Computed values

- moissanite-6H (carborundum), Te substituting for Si (site 1 of 3), 1 out of 24: r²SCAN+rVV10 (remark: doubtful) net spin moment of the cell 0.361 μB, largest spin moment on one atom 0.031 μB
- ordered Mg<sub>0.75</sub>Zn<sub>0.25</sub>O (C2/m, #12), neutral Zn-site vacancy, 32 atoms/cell: rev-vdW-DF2 net spin moment of the cell 2 μB, largest spin moment on one atom 0.216 μB
- α-quartz SiO2 (P3221), Sb substituting for Si, 16.7% Sb: mBJ net spin moment of the cell 1 μB, largest spin moment on one atom 0.262 μB
- TiHf<sub>3</sub>S<sub>7</sub>Se (Cm, #8), neutral S-site vacancy (site 6 of 7), 36 atoms/cell: rVV10 net spin moment of the cell 1.994 μB, largest spin moment on one atom 0.403 μB
- Ti3CrN4 (R-3m), neutral Cr vacancy, 32-atom cell: HSEsol net spin moment of the cell 7.337 μB, largest spin moment on one atom 2.374 μB
- MgV<sub>2</sub>O<sub>6</sub> (magnesium metavanadate) (C2/m, #12), H substituting for O (2-fold site), 1 out of 36: DFT (LDA) net spin moment of the cell 1 μB, largest spin moment on one atom 0.887 μB
- MnAg<sub>2</sub>MgO<sub>4</sub> (P2/m, #10), neutral Ag-site vacancy (site 1 of 2), 32 atoms/cell: DFT (r2SCAN) net spin moment of the cell 11 μB, largest spin moment on one atom 2.891 μB
- In<sub>8</sub>PAs<sub>6</sub>Sb (Cm, #8), Ti substituting for In (site 8 of 8), 1 out of 16: r²SCAN+rVV10 net spin moment of the cell 0.926 μB, largest spin moment on one atom 0.782 μB